compound & symmetry & case & method & remark & result \\
\hline
Cs2TiBr5I & I4mm & (100) surface, 7.7 Å film & HSE06 hybrid DFT & - & surface formation energy 0.07 J m-2 \\
tetragonal CrFe$_{2}$Pt$_{9}$ & P4/mmm, #123 & - & r2SCAN meta-GGA & - & near-Fermi-level density of states (DOS, window half-width ≈ 0.4 eV) 0.820 states/eV per atom; spin polarization ratio near the Fermi energy 7.38 %; maximum spin magnetic moment on a single atom 3.604 μ_B \\
Ti3TaRu3Co & P4mm & neutral Ru vacancy (next to 1 Co, 5 Ru, 4 Ta and 4 Ti), 32-atom cell & DFT (PBEsol) & doubtful & near-Fermi-level density of states (DOS, window half-width ≈ 0.4 eV) 0.631 states/eV per atom; spin polarization ratio near the Fermi energy 0.54 %; net spin magnetization integrated over the cell 0.801 μ_B; maximum spin magnetic moment on a single atom 1.033 μ_B \\
Zr2Si & I4/mcm & Y substituting for Zr, 6.25% Y & HSE06 hybrid DFT & - & near-Fermi-level density of states (DOS, window half-width ≈ 0.4 eV) 0.453 states/eV per atom \\
tetragonal Fe$_{2}$Co & I4/mmm, #139 & Mn substituting for Co, 1 out of 9 & r2SCAN meta-GGA & doubtful & net spin magnetization integrated over the cell 66.43 μ_B \\
Pt2Cu5Ge & Pbam & (100) surface, 7.9 Å film & HSE06 hybrid DFT & - & electron work function 4.51 eV \\
orthorhombic Sc$_{2}$BiSbO$_{8}$ & Cmmm, #65 & - & r2SCAN+D3(BJ)-ATM & - & E$_{f}$ -2.39 eV/atom \\
BaMg2S3 & Immm & neutral Ba vacancy, 30-atom cell & B3LYP & doubtful & net spin magnetization integrated over the cell 2 μ_B \\
tetragonal ordered IrIn$_{0.5}$Ga$_{0.5}$ & P4/mmm, #123 & - & DFT (PBEsol) & - & elastic-constant Debye temperature T$_{D}$ 304.8 K \\
cubic Y$_{2}$RuNi & Fm$\bar{3}$m, #225 & neutral Y vacancy defect, 32-atom supercell & r2SCAN meta-GGA & - & near-Fermi-level density of states (DOS, window half-width ≈ 0.4 eV) 0.586 states/eV per atom \\
tetragonal La$_{2}$Ir$_{4}$ZnGe$_{3}$ & P$\bar{4}$m2, #115 & Hg substituting for Zn, 1 out of 4 & PET-OMAD-S (machine-learned potential) & - & substitutional energy 0.98 eV \\
orthorhombic Pt$_{4}$NiCo$_{5}$ & Cmmm, #65 & - & EAM (force field) & - & volume 12.4 A^3/atom \\
rhombohedral Ba$_{2}$NiP & R3m, #160 & Sr substituting for Ba (site 2 of 2), 1 out of 14 & r2SCAN+SOC & doubtful: it includes the strain energy of another functional's geometry & substitutional energy -0.04 eV \\
Zr3PtNi2Zn3 & P31m & neutral Ni vacancy, 27-atom cell, from the pure elements & PET-OMat-S (machine-learned potential) & - & E$_{form}$ 1.70 eV \\
(0001)-oriented hexagonal BaMg$_{3}$ surface & P6$_{3}$/mmc, #194 & 10.7 Å thick & HSE06 hybrid DFT & - & near-Fermi-level density of states (DOS, window half-width ≈ 0.2 eV) 0.760 states/eV per atom \\
orthorhombic RbSc$_{2}$F$_{7}$ & Cmmm, #65 & - & DFT (PBEsol) & doubtful & orientationally averaged effective hole mass (harmonic average) 4.482 m_0 \\
trigonal Hf$_{2}$TiS$_{4}$Se$_{2}$ & P$\bar{3}$m1, #164 & - & HSE06+D3(BJ) & - & calculated largest energy gap near the Fermi level 0.730 eV; calculated highest occupied to lowest unoccupied eigenvalue gap 0.730 eV \\
(100)-oriented orthorhombic SrMg$_{4}$Ga$_{2}$ surface & Cmmm, #65 & 4.5 Å thick & DFT (PBEsol) & doubtful & near-Fermi-level density of states (DOS, window half-width ≈ 0.2 eV) 0.653 states/eV per atom \\
(100)-oriented orthorhombic CdZn$_{2}$STe$_{2}$ surface & Imm2, #44 & 12.6 Å thick & r2SCAN meta-GGA & - & electron affinity (EA) 3.72 eV \\
rhombohedral Y$_{8}$CP$_{3}$S$_{4}$ & R$\bar{3}$m, #166 & Bi substituting for Y (next to 1 C, 2 P and 3 S), 1 out of 16 & r2SCAN meta-GGA & - & substitutional energy 4.32 eV \\
tetragonal Cs$_{2}$BiCl$_{5}$ & I4mm, #107 & neutral interstitial Cs, 32-site supercell, all Δμ = 0 relative to the elemental phases & r2SCAN meta-GGA & - & E$_{form}$ -1.05 eV \\
(10$\bar{1}$0)-oriented cubic YPo surface & Fm$\bar{3}$m, #225 & 6.3 Å thick & r2SCAN meta-GGA & - & near-Fermi-level density of states (DOS, window half-width ≈ 0.2 eV) 0.756 states/eV per atom \\
Y$_{5}$RuAg$_{4}$ & - & (101) surface slab, ca. 10 Å thick, in the ordered crystal's own setting & DFT (PBEsol) & - & near-Fermi-level density of states (DOS, window half-width ≈ 0.2 eV) 0.890 states/eV per atom \\
(10$\bar{1}$0)-oriented hexagonal Sc$_{2}$ZrO surface & P6$_{3}$/mmc, #194 & 5.4 Å thick & r2SCAN+D3(BJ) & doubtful: the average over energy may be far from the value at the Fermi level itself, and can even change the other way & near-Fermi-level density of states (DOS, window half-width ≈ 0.2 eV) 1.002 states/eV per atom \\